DFT results

crystal	space group	case	method	remark	mean electron effective mass [electron masses]
orthorhombic BiMgSr$_2$P	Cmc2$_1$	-	LDA	-	0.10
monoclinic Ga$_3$In$_3$S$_2$Te$_4$	Cm	-	r2SCAN+D3(BJ)	-	0.33
tetragonal ZnAg$_2$SiO$_4$	I$\bar{4}$	-	r2SCAN	-	0.33
monoclinic Mo$_2$SeTe$_3$	C2/m	-	r2SCAN+rVV10	doubtful	0.58
tetragonal AgK$_2$Br$_5$	I4mm	-	PBEsol	doubtful: the gap is so narrow that the bands may be inverted	0.32
monoclinic Al$_5$InPAs$_5$	Cm	-	PBEsol	doubtful	0.31
trigonal Ga$_2$BP$_3$	P3m1	-	r2SCAN	doubtful	0.38
monoclinic AsSe$_2$	C2/m	two-dimensional structure, 1 layer	r2SCAN+rVV10	-	0.36
tetragonal AlMg$_2$NaSe$_4$	I$\bar{4}$2m	-	BLYP+D3	-	0.21
RbCdSbBr3Cl3	P1	-	r2SCAN	-	1.13
monoclinic Na$_4$Sr$_2$SeS$_3$	Cm	-	r2SCAN	-	0.29
rhombohedral Al$_5$As$_3$Sb$_2$	R3m	-	LDA	-	0.09
monoclinic RbKSb2S4	C2, #5	-	r2SCAN	-	0.54
triclinic Cd$_4$SiGe$_3$P$_4$As$_4$	P1	-	r2SCAN	-	0.07
tetragonal CdK$_2$GeS$_4$	I$\bar{4}$2m	-	r2SCAN	-	0.58
trigonal AlGeTe$_3$	P$\bar{3}$1m	two-dimensional structure, 1 layer	HSE06+D3	doubtful	0.30
monoclinic Sn$_2$ZrHf$_2$S$_{10}$	Cm	two-dimensional structure, 2 layers	rVV10	-	0.52
SiGeS2Se2	P21	-	GLLB-SC	-	1.12
monoclinic Ga$_2$Sr$_3$P$_4$	C2/c	-	SCAN+rVV10	-	0.39
rhombohedral Bi$_3$Sr$_3$BaLiO$_{12}$	R$\bar{3}$m	-	PBEsol	-	0.28
tetragonal MgKRbH$_4$	I4mm	-	r2SCAN+rVV10	-	0.47
CuAl2PSe2	F222	-	HSE06	doubtful: the result may have an error that comes from the set-up or the analysis	0.38
orthorhombic Tl$_4$CsI$_5$	Immm	-	r2SCAN	-	0.53
monoclinic Sn$_4$Ge$_4$Se$_3$STe$_4$	Cm	-	rev-vdW-DF2	doubtful: the gap is so narrow that the bands may be inverted	0.21
monoclinic Al$_3$InP$_3$Sb	Cm	-	PBEsol	doubtful	0.33
orthorhombic PbBa$_3$O$_4$	Amm2	-	MVS	-	0.90
rhombohedral CdGeO$_3$	R$\bar{3}$c	-	LDA	-	0.18
tetragonal ZrGeO$_4$	I4$_1$/amd	-	AM05	-	0.66
monoclinic GaIn$_2$AlPAs$_3$	Cm	-	PBEsol	doubtful: the gap is so narrow that the bands may be inverted	0.04
monoclinic GaAl$_3$In$_2$Te$_5$Se	Cm	-	LDA	-	0.23
monoclinic Pb$_4$TeSO$_{10}$	Cm	-	AK13	-	0.73
SiSe2	P-4m2	sheet, 2 layers	r2SCAN+D3(BJ)	-	0.24